DFT results

crystal; space group; system; theory; remark; result
Sc₃RhNi₂Sn₃; No. 189; (101̄0) facet, 6.3 Å slab; DFT-HSE06; doubtful: it includes the strain energy of another functional's geometry; surface energy 1.61 J/m2
Ta₂NbMoCo₈; No. 156; neutral cobalt monovacancy (V_Co) (site 3 of 4), 36-atom supercell; DFT-r2SCAN; -; "density of states within about 0.4 eV of the Fermi level 1.111 states/eV per atom; spin polarisation near the Fermi level -23.92 %; largest spin moment on one atom 1.784 μB"
LiBaBi; No. 194; (112̄0) facet, 9.9 Å slab; DFT-r2SCAN; -; ionization energy 3.22 eV
K₂PuCl₆; No. 12; -; DFT-PBEsol; -; formation energy -1.92 eV/atom
RbHS; P21/m; (010) surface, 5.0 Å film; r2SCAN+D3(BJ); -; computed smallest direct gap 3.640 eV
cubic double perovskite strontium aluminum tantalate; -; mercury-on-aluminum substitution (Hg_Al), substitution level 1/4; DFT-PBEsol; doubtful: two programs disagree under PBEsol; substitution energy 10.29 eV
MgZr₂Pt₂; No. 127; -; DFT-r2SCAN; -; density of states within about 0.4 eV of the Fermi level 0.615 states/eV per atom
Mg₃Sn₅O₈; No. 6; neutral tin monovacancy (V_Sn) (site 5 of 5), 32-atom supercell; r2SCAN+D3(BJ); -; "mean outward shift of the defect site's first shell of neighbours 0.207 Å; largest shift of a host atom 0.711 Å"